First-principles data

With PET-OMat-S (machine-learned potential), we obtain for the (001) surface of SrNiO2 (Cmcm) (7.4 Å film) an E_surf of 0.90 J/m2.
Calculations on the rhombohedral Ti2NP(11-20) surface (R-3m, no. 166) (d_slab = 9.5 Å) with DFT (PBE) yield an E_surf of 1.64 J/m2.
With DFT (PBE), we obtain for the zinc-blende gallium mononitride(110) surface (d_slab = 6.4 Å) an E_vac − E_VBM of 5.75 eV. In the lab, GaN (P63mc) shows an ionisation energy of 7.5 eV (p-type; sum of electron affinity and band gap).
Calculations on a 2D slab of In2Ga4Se3Te2S with DFT (PBEsol) (remark: doubtful) yield a CBM depth below vacuum of 3.83 eV.
With PET-OMAD-S (machine-learned potential), we obtain for monoclinic TiTaGe2Si2 (C2, no. 5) a lowest zone-centre optic mode frequency (negative when imaginary) of 132.1 cm⁻¹.
With DFT (PBEsol), we obtain for the La_Hf defect in monoclinic MgHfTiO5 (C2/m, no. 12) (1 in every 6 substituted) a computed widest DOS gap near the Fermi level E_F of 2.209 eV and a computed highest occupied to lowest unoccupied eigenvalue gap of 0.548 eV.
Calculations on the neutral Ge_C defect in tetragonal Ge2Si5C (I-4, no. 82) (periodic cell with 32 atoms) with DFT (PBE) yield a computed highest occupied to lowest unoccupied eigenvalue gap of 0.000 eV.
Calculations on orthorhombic ordered Sn0.25Ge0.125Si0.625 (Amm2, no. 38) with GFN1-xTB (tight binding) yield a B_0 of 79 GPa.
With DFT (PBE), we obtain for the Sb_In defect in cubic PtIn2 (Fm-3m, no. 225) (1 in every 16 substituted) a cell parameter a of 6.475 Å, an average of the 4 shortest interatomic distances from the doping site of 2.773 Å and a per-atom volume change ΔV/V_0 of 0.379 %.
Calculations on the (10-10) surface of Ba3Al3SiGe2 (R32) (6.6 Å film) with DFT (PBE) yield an average DOS within approximately ±0.2 eV of the Fermi level of 0.396 states/eV per atom.
With DFT (PBEsol), we obtain for a (001)-oriented surface of orthorhombic indium monochloride (InCl) (Cmcm, no. 63) (d_slab = 15.8 Å) (remark: doubtful: it includes the strain energy of another functional's geometry) an E_surf of 0.16 J/m2.
Calculations on trigonal Na2Li2SeS3 (P3m1, no. 156) with DFT (PBE) yield a formation energy from the elements of -0.85 eV/atom.
Calculations on the (110) surface of BC2N (P2221) (7.7 Å film) with HSE06@PBE yield an E_vac − E_VBM of 5.62 eV.
With PBE+D3(BJ), we obtain for 4H-stannic sulfide a conduction-band effective mass of 0.37 m0.
Calculations on the monoclinic HfCoNiSi2(010) surface (C2/m, no. 12) (d_slab = 7.4 Å) with WC yield an average DOS within approximately ±0.2 eV of the Fermi level of 0.938 states/eV per atom.
With DFT (PBE), we obtain for the (010) surface of PdCuSn2 (Pnnm) (10.6 Å film) (remark: doubtful) an average DOS within approximately ±0.2 eV of the Fermi level of 0.536 states/eV per atom.